DFT results

Lu2FeCoC2 (P42/mcm) was studied in PBEsol, where its largest atom-resolved magnetic moment equals 0.96 μ_B, its μ_0M_s equals 0.00 T, its absolute spin polarisation at the Fermi level equals 0.00 % and its min(E_non-FM) − E_FM equals -10 meV per magnetic atom.
Within r2SCAN, GeO2Si2 (P2221) is found to have a theoretical density of 3.21 g/cm3, an energy above the lowest-energy combination of other phases of 65 meV/atom and a cohesive energy of the solid of 5.53 eV per atom.
Within r2SCAN, AgCu2O4 (I41/a) (remark: the magnetic order is undecided) is found to have a largest atom-resolved magnetic moment of 0.38 μ_B, a μ_0M_s of 0.15 T, an absolute spin polarisation at the Fermi level of 0.00 % and a min(E_non-FM) − E_FM of 2 meV per magnetic atom.
Cm2AgAl (Fm-3m) was studied in r2SCAN, where its theoretical density equals 10.52 g/cm3, its cohesive energy of the solid equals 3.75 eV per atom and its total density of states (TDOS) at E_F equals 0.876 per eV per atom.